First-principles data

orthorhombic Zr<sub>2</sub>HfN [No. 71]
functional: DFT-r2SCAN
ε<sub>2</sub>^inter(0.5 eV): 22
ε<sub>2</sub>^inter(0.75 eV): 23
ε<sub>2</sub>^inter(1 eV): 30
ε<sub>2</sub>^inter(1.25 eV): 31
ε<sub>2</sub>^inter(1.5 eV): 25
ε<sub>2</sub>^inter(2 eV): 21

orthorhombic RbI<sub>2</sub>Br<sub>4</sub> [No. 70]
functional: r²SCAN+rVV10
ε<sub>2</sub>^inter(0.5 eV): 0.19
ε<sub>2</sub>^inter(0.75 eV): 0.15
ε<sub>2</sub>^inter(1 eV): 0.12
ε<sub>2</sub>^inter(1.25 eV): 1.9
ε<sub>2</sub>^inter(1.5 eV): 0.61
ε<sub>2</sub>^inter(2 eV): 2.7

tetragonal Sn<sub>2</sub>AlMgSr [No. 119]
functional: DFT-r2SCAN
ε<sub>2</sub>^inter(3 eV): 21
ε<sub>2</sub>^inter(5 eV): 5.1

orthorhombic Rh<sub>4</sub>FeY<sub>2</sub>B<sub>4</sub> [No. 69]
functional: DFT-r2SCAN
ε<sub>2</sub>^inter(0.5 eV): 24
ε<sub>2</sub>^inter(0.75 eV): 19
ε<sub>2</sub>^inter(1 eV): 36
ε<sub>2</sub>^inter(1.25 eV): 35
ε<sub>2</sub>^inter(1.5 eV): 31
ε<sub>2</sub>^inter(2 eV): 24

tetragonal FeZr<sub>2</sub>
functional: DFT-r2SCAN
ε<sub>2</sub>^inter(0.5 eV): 101
ε<sub>2</sub>^inter(0.75 eV): 77
ε<sub>2</sub>^inter(1 eV): 53
ε<sub>2</sub>^inter(1.25 eV): 37
ε<sub>2</sub>^inter(1.5 eV): 30
ε<sub>2</sub>^inter(2 eV): 21

tetragonal CuRh<sub>2</sub>Ni<sub>5</sub> [No. 139]
functional: DFT-r2SCAN
ε<sub>2</sub>^inter(3 eV): 11
ε<sub>2</sub>^inter(5 eV): 5.3

tetragonal AuW<sub>4</sub>Ta<sub>5</sub> [No. 123]
functional: DFT-r2SCAN
ε<sub>2</sub>^inter(3 eV): 18
ε<sub>2</sub>^inter(5 eV): 17

BaCaAg2In2 [P-3m1]
functional: DFT-r2SCAN
ε<sub>2</sub>^inter(3 eV): 6.1
ε<sub>2</sub>^inter(5 eV): 5.1

tetragonal Sn<sub>2</sub>TaTi<sub>5</sub> [No. 139]
functional: DFT-r2SCAN
ε<sub>2</sub>^inter(0.5 eV): 56
ε<sub>2</sub>^inter(0.75 eV): 41
ε<sub>2</sub>^inter(1 eV): 32
ε<sub>2</sub>^inter(1.25 eV): 31
ε<sub>2</sub>^inter(1.5 eV): 23
ε<sub>2</sub>^inter(2 eV): 21

monoclinic Zn<sub>4</sub>Ag<sub>2</sub>Mg<sub>3</sub> [No. 12]
functional: DFT-r2SCAN
ε<sub>2</sub>^inter(0.5 eV): 50
ε<sub>2</sub>^inter(0.75 eV): 49
ε<sub>2</sub>^inter(1 eV): 68
ε<sub>2</sub>^inter(1.25 eV): 51
ε<sub>2</sub>^inter(1.5 eV): 36
ε<sub>2</sub>^inter(2 eV): 26

tetragonal AuCo<sub>2</sub>Ta<sub>2</sub> [No. 127]
functional: DFT-r2SCAN
ε<sub>2</sub>^inter(3 eV): 22
ε<sub>2</sub>^inter(5 eV): 13

rhombohedral Zn<sub>4</sub>AuCuNi<sub>2</sub> [No. 166]
functional: DFT-r2SCAN
ε<sub>2</sub>^inter(3 eV): 11
ε<sub>2</sub>^inter(5 eV): 7.2

monoclinic AgY<sub>4</sub>TeSe<sub>2</sub> [No. 10]
functional: r²SCAN+rVV10
ε<sub>2</sub>^inter(3 eV): 5.3
ε<sub>2</sub>^inter(5 eV): 7.1

cubic SnAuYCa [No. 216]
functional: DFT-r2SCAN
ε<sub>2</sub>^inter(3 eV): 12
ε<sub>2</sub>^inter(5 eV): 5.0

tetragonal Pb<sub>2</sub>Lu [No. 139]
functional: DFT-r2SCAN
ε<sub>2</sub>^inter(3 eV): 9.1
ε<sub>2</sub>^inter(5 eV): 6.2

tetragonal Al<sub>3</sub>Ga<sub>4</sub>AuBa<sub>2</sub> [No. 115]
functional: DFT-r2SCAN
ε<sub>2</sub>^inter(0.5 eV): 57
ε<sub>2</sub>^inter(0.75 eV): 38
ε<sub>2</sub>^inter(1 eV): 27
ε<sub>2</sub>^inter(1.25 eV): 20
ε<sub>2</sub>^inter(1.5 eV): 21
ε<sub>2</sub>^inter(2 eV): 23